Calculations on Ge17Te2 (R-3m, no. 166) with r²SCAN+rVV10 yield a total magnetic moment per atom of 0.00 μB/atom.

With r²SCAN, we obtain for Ba2AgTaO5 (Cmmm) a total magnetic moment per atom of 0.00 μB/atom.

With r²SCAN, we obtain for PbZr2N2 (P4/nmm, no. 129) a total magnetic moment per atom of 0.00 μB/atom.

With optB86b-vdW, we obtain for BaPbSeIF (P4/nmm, no. 129) a total magnetic moment per atom of 0.00 μB/atom.

With r²SCAN, we obtain for Lu2Hf2N3 (R-3m) a total magnetic moment per atom of 0.00 μB/atom.

With HSE06+D3, we obtain for Cd4(OH)ICl2F4 (R-3m, no. 166) a total magnetic moment per atom of 0.00 μB/atom.

Calculations on SrCuSi (P213, no. 198) with r²SCAN yield a total magnetic moment per atom of 0.00 μB/atom.

Calculations on Li3Nb2V5Pd4 (Pmma, no. 51) with r²SCAN (remark: the magnetic order is undecided) yield a total magnetic moment per atom of 0.00 μB/atom.

Calculations on NaUVO6 (P21/c, no. 14) with r²SCAN yield a total magnetic moment per atom of 0.00 μB/atom.

Calculations on ScAg3Hg2 (P-62m) with r²SCAN yield a total magnetic moment per atom of 0.00 μB/atom.

With r²SCAN, we obtain for Hf2Sb (Pnnm, no. 58) a total magnetic moment per atom of 0.00 μB/atom.

With r²SCAN, we obtain for ZnIn2GeN4 (Pna21, no. 33) a total magnetic moment per atom of 0.00 μB/atom.

With r²SCAN, we obtain for CuP2O6 (C2/c, no. 15) a total magnetic moment per atom of 0.00 μB/atom.

Calculations on Ba3AlO3NHF (Cmce, no. 64) with r²SCAN+rVV10 yield a total magnetic moment per atom of 0.00 μB/atom.

With r²SCAN, we obtain for NaAcMnWO6 (Pc, no. 7) a total magnetic moment per atom of 0.00 μB/atom.

With r²SCAN+rVV10, we obtain for RbKCuP (Pnma, no. 62) a total magnetic moment per atom of 0.00 μB/atom.

With r²SCANh, we obtain for Zn8Ge6IrSbO24 (P-1, no. 2) a total magnetic moment per atom of 0.00 μB/atom.

With r²SCAN+U+rVV10, we obtain for TiV(PO4)3 (R-3, no. 148) a total magnetic moment per atom of 0.00 μB/atom.

Calculations on NiPd2Te3Se3 (P31m, no. 157) with r²SCAN+rVV10 yield a total magnetic moment per atom of 0.00 μB/atom.

With r²SCAN+rVV10, we obtain for Ta8As3Se (P4mm, no. 99) a total magnetic moment per atom of 0.00 μB/atom.

With r²SCAN, we obtain for Pd3B (P6322) a total magnetic moment per atom of 0.00 μB/atom.

Calculations on Rh2Se3 (Pbcn) with r²SCAN+rVV10 yield a total magnetic moment per atom of 0.00 μB/atom.

Calculations on Dy5AsS5 (C2/m) with r²SCAN (remark: 4f moments left out) yield a total magnetic moment per atom of 0.00 μB/atom.

Calculations on LiLaMo6Se6S2 (P1) with r²SCAN+rVV10 yield a total magnetic moment per atom of 0.00 μB/atom.